{"formula": "inverse perovskite Sr3GeO", "sg": "Pnma", "case": "(100) face, film thickness 14.2 Å", "xc": "HSE06", "valence band maximum below the vacuum level [eV]": 1.92}
{"formula": "Ru5Ni3", "sg": "P-6m2", "case": "(11-20) surface, 5.3 Å film", "xc": "HSE06", "electronic density of states near the Fermi level (within about 0.2 eV) [states/eV per atom]": 0.826}
{"formula": "rhombohedral Pd2Te3", "sg": "R-3c", "case": "(10-11) face, film thickness 5.8 Å", "xc": "HISS", "work function [eV]": 5.12}
{"formula": "GeSb2SeTe3", "sg": "Pm", "case": "I substituting for Se (3-fold site), 1 in 4", "xc": "r2SCAN", "theoretical widest gap in the density of states around EF [eV]": 0.426, "theoretical energy of the lowest unoccupied state relative to the highest occupied state [eV]": 0.000}